Calculated properties

[DFT-r2SCAN] HfZr2Ti3Sn3 (space group No. 38): average bond length from Hf to its 11 closest atoms = 3.124 angstrom
[DFT-r2SCAN] TiHf6Zr2 (space group No. 38): average bond length from Hf to its 11 closest atoms = 3.138 angstrom